formula & space group & functional & result \\
\hline
Cd$_{3}$SeS$_{2}$ & Fdd2 & r2SCAN+rVV10 & electron effective mass for density of states calculations 0.13 mₑ; effective conduction band density of states (300 K) 1.2e+18 cm^-3; energy separation between the two lowest conduction bands 1.93 eV; hole effective mass 0.85 mₑ; DOS effective mass m*$_{DOS}$ (holes) 1.8 mₑ; effective density of states in the valence band at 300 K 5.9e+19 cm^-3 \\
TaCo$_{4}$Al$_{3}$ & I4/mmm & DFT (r2SCAN) & reflectivity (450 nm) 47 %; reflectivity (550 nm) 44 %; reflectivity (633 nm) 46 %; reflectivity (650 nm) 46 % \\
AcMg$_{4}$In$_{2}$ & R$\bar{3}$m & DFT (r2SCAN) & ħω_p (intraband, unscreened) 4.10 eV; minimum principal-axis bare plasma energy ħω_p,min 3.77 eV; lowest plasmon energy 11.27 eV; −ε$_{1}$/ε$_{2}$ at 633 nm 0.06; α$_{s}$ (opaque sample) 38 %; VLT (10 nm film) 14 % \\
SrPdPtIn5 & Imm2 & DFT (r2SCAN) & average Bader volume per Sr atom 21.2 Å3; average Bader volume per Pd atom 24.2 Å3; average Bader volume per Pt atom 27.3 Å3; average Bader volume per In atom 23.3 Å3 \\
CoGeF6 & R-3 & r2SCAN+U & elastic shear modulus 34.2 GPa; Young's modulus 77.6 GPa; Poisson's ratio 0.14; ρ$_{calc}$ 4.29 g cm⁻³; bulk modulus (K) 31.2 GPa; universal anisotropy index A^U 3.2 \\
RbSrTiF$_{6}$ & Imma & r2SCAN+U & E$_{f}$ -3.73 eV atom⁻¹ \\
Ga(HF$_{2}$)F$_{2}$ & C2/c & hybrid DFT (HSE06) & calculated bandgap 8.17 eV \\
Na$_{2}$Y$_{2}$ZrSe$_{6}$ & C2/m & r2SCAN+rVV10 & E$_{f}$ -1.85 eV atom⁻¹ \\
Tl$_{3}$CeBr$_{6}$ & P2$_{1}$/c & r2SCAN+U & atomic volume 37.6 A^3/atom \\
Al2VF9 & P-3m1 & r2SCAN+U & calculated bandgap 1.78 eV \\
Y$_{3}$Mg$_{3}$Ni$_{2}$ & C2/m & DFT (r2SCAN) & E$_{f}$ -0.19 eV atom⁻¹ \\
Ba$_{2}$Pd$_{6}$BSb & R$\bar{3}$m & DFT (r2SCAN) & barium electric field gradient (V$_{zz}$) -0.33 ×10²¹ V/m²; (V$_{xx}$ − V$_{yy}$)/V$_{zz}$ at the Ba site 0.00; absolute value of eQV_zz/h at the barium nucleus 1.89 MHz; position of the highest-frequency peak in the barium NQR spectrum 0.945 MHz; palladium electric field gradient (V$_{zz}$) -5.71 ×10²¹ V/m²; (V$_{xx}$ − V$_{yy}$)/V$_{zz}$ at the Pd site 0.52 \\
Sc2MnCo2 & Immm & DFT (r2SCAN) & E$_{f}$ -0.17 eV atom⁻¹ \\
Sc$_{6}$ZrIn$_{3}$ & P2$_{1}$/m & DFT (r2SCAN) & net magnetization 0.00 μ_B/atom \\
Y$_{2}$AgSe & R$\bar{3}$m & r2SCAN+rVV10 & calculated bandgap 0.00 eV \\
Fe$_{4}$Pd$_{5}$ & P6$_{3}$/mcm & DFT (r2SCAN) & μ$_{0M}$ 1.32 T; DOS spin polarization at E$_{F}$ -62 % \\